Calculated properties

orthorhombic NaYBaTe3 (Cmcm) | GGA-PBEsol | lowest optical phonon at the zone centre (negative if imaginary) 32.63 cm⁻¹
Sr6AgIn (I4/mmm) | MACE-MPA-0 (machine-learned potential) | lowest optical phonon at the zone centre (negative if imaginary) 26.88 cm⁻¹